Simulation summary

Formula	Space group	Case	Functional	Remark	Result
rhombohedral InSbS2	#166	-	r²SCAN+rVV10	-	density 5.08 g/cm³; energy above competing phases 107 meV/atom; cohesive energy 3.35 eV/atom; states at Fermi level 0.15 per eV per atom
cubic Ti15VN16	#229	-	r²SCAN	-	shear modulus 202 GPa; Young's modulus 493 GPa
orthorhombic Mn3Pd5	#65	(221) face	RPBE	on (221), next to Mn and Pd	barrier to splitting adsorbed O2 in RPBE 0.096 eV; energy of O2's fragments side by side in RPBE -3.01 eV
Sc5Se5S2	C2/m	-	r²SCAN+rVV10	-	bulk modulus 83 GPa